Computed values

A surface O atom (bonded to 2 H and Zn; donating 2 H bonds to O; 0.6 Å above the adsorbate-free surface's top heavy atom) beside reacted iPrOH (split into C3H7O (on Zn) and H (on O)) on hydroxylated (0001) surface of wurtzite ZnO with 5.6 bridging OH groups per nm² (coverage 0.92 × 10¹⁴ cm⁻²) was studied in r2SCAN+rVV10 (remark: the slab has an unscreened polarization field; other products may be lower), where its d_min(O–H) equals 0.99 Å, its longest O–H bond length equals 1.03 Å, its interatomic distance between bonded O and Zn atoms equals 2.03 Å and its minimum d(H···A) for hydrogen bonds donated to O equals 1.53 Å.